Simulation summary

compound & symmetry & method & remark & mixing energy relative to Ag4SO and Cu4SO in the P-43m structure [meV per atom] \\
\hline
Cu2Ag2SO & Cmm2 & HSE06 hybrid DFT & doubtful: it includes the strain energy of another functional's geometry & -13.26 \\